{"formula": "Ag2O3 (silver(III) oxide)", "sg": "Fdd2", "case": "(010) slab, 9.6 Å thin film", "xc": "PBEsol", "ionization potential [eV]": 6.6}
{"formula": "AgTaS3", "sg": "Cmcm", "case": "(110) surface, 13.0 Å film", "xc": "r²SCAN", "ionization potential [eV]": 5.5}
{"formula": "β-platinum(II) iodide", "sg": "P21/c", "case": "(010) slab, 12.8 Å thin film", "xc": "HSE06@PBE", "ionization potential [eV]": 6.0}
{"formula": "MgTe (magnesium telluride)", "sg": "P63mc", "case": "(10-10) slab, 8.0 Å thin film", "xc": "vdW-DF-cx", "ionization potential [eV]": 5.6}
{"formula": "Al2GaInN4", "sg": "I-4", "case": "(100) slab, 11.4 Å thin film", "xc": "PBE", "ionization potential [eV]": 4.7}
{"formula": "MgS (magnesium sulfide)", "sg": "P63mc", "case": "(10-10) slab, 10.4 Å thin film", "xc": "PBE0@PBE", "ionization potential [eV]": 7.2}
{"formula": "cotunnite-type calcium fluoride", "case": "(001) slab, 10.4 Å thin film", "xc": "PBE0@PBE", "ionization potential [eV]": 9.9, "measured": "CaF2 (Fm-3m): ionisation energy 11.96 eV (printed as work function, counted from valence band top)"}
{"formula": "C2SiSn", "sg": "R3m", "case": "(11-20) slab, 10.0 Å thin film", "xc": "LDA", "ionization potential [eV]": 5.3}
{"formula": "As2In5P3", "sg": "I-4m2", "case": "(100) slab, 8.6 Å thin film", "xc": "TPSS", "ionization potential [eV]": 5.0}
{"formula": "GaInN2", "case": "slab cut parallel to the (010) plane, around 12 Å in thickness, indices relative to the ordered structure's axes, outermost In exchanged for Sc", "xc": "LDA", "ionization potential [eV]": 3.8}
{"formula": "K2Te (potassium telluride)", "sg": "Fm-3m", "case": "(111) slab, 4.8 Å thin film", "xc": "HSE06@PBE", "ionization potential [eV]": 3.9}
{"formula": "Al2NP", "sg": "R3m", "case": "(11-20) slab, 10.3 Å thin film", "xc": "PBEsol", "ionization potential [eV]": 4.9}